Cs4TlBi3 intermetallic (Pmm2)
functional: DFT-r2SCAN
compression modulus: 11 GPa

zirconium orthosilicate (I4_1/amd), B interstitial defect
functional: DFT-r2SCAN
volume change on inserting one B atom: 10.9 Å³
B-induced change in net cell magnetic moment (one atom added): 1 Bohr magnetons

niobium aluminum carbide Nb4AlC2 (Cmcm), P in dilute solid solution
functional: DFT-r2SCAN
enthalpy of solution of P substituting for C: -0.67 eV
ΔH_sol(P on C site) at saturation: 1.54 eV
ΔV per P-for-C substitution: 10.7 Å³

Ta2CuGa3 (P63/mmc), (11-21) surface
functional: DFT-PBEsol
E_surf: 1.92 J/m^2

InAl2N3 (P63mc)
functional: r2SCAN+rVV10
density: 4.87 g/cm3
energy above the lowest-energy combination of other phases: 112 meV/atom
atomisation energy per atom: 5.14 eV per atom

rubidium manganese iron fluoride Rb16MnFe15F48 (Fmmm)
functional: DFT-HSE06
atomic volume: 14.9 A^3/atom

Ba4SrSn5O15 (P4/mmm)
functional: DFT-r2SCAN
enthalpy of formation: -2.46 eV per atom

yttrium zinc telluride Y2Zn2Te (R-3m), (01-12) slab
functional: DFT-r2SCAN
E_surf: 0.98 J/m^2

niobium cobalt germanide Nb2Co3Ge (P6_3/mmc)
functional: DFT-PBEsol
compression modulus: 243 GPa

barium bismuth oxide BaBi2O4 (C2/m)
functional: DFT-HSE06
enthalpy of formation: -1.67 eV per atom

PrNi2Bi2 intermetallic (P4/nmm)
functional: DFT-r2SCAN
density: 10.32 g/cm3
energy above the lowest-energy combination of other phases: 121 meV/atom
electronic DOS g(EF): 0.43 per eV per atom

geversite (platinum diantimonide)
functional: r2SCAN+rVV10
calculated energy gap: 0.00 eV
measured: band gap 0.1 eV (pyrite, indirect, optical absorption)

barium copper scandium oxide Ba4Cu2Sc2O9 (Pmmm), (010) slab
functional: DFT-r2SCAN
E_surf: 0.94 J/m^2

scandium niobium nitride Sc7NbN8 (Fm-3m)
functional: DFT-r2SCAN
density: 4.82 g/cm3
energy above the lowest-energy combination of other phases: 9 meV/atom
atomisation energy per atom: 6.65 eV per atom
electronic DOS g(EF): 0.14 per eV per atom

InAsF6 (R-3)
functional: DFT-r2SCAN
density: 4.16 g/cm3
energy above the lowest-energy combination of other phases: 285 meV/atom
atomisation energy per atom: 3.54 eV per atom

TaGa (Cmcm)
functional: r2SCAN+rVV10
density: 12.98 g/cm3
energy above the lowest-energy combination of other phases: 52 meV/atom
atomisation energy per atom: 5.97 eV per atom
electronic DOS g(EF): 0.21 per eV per atom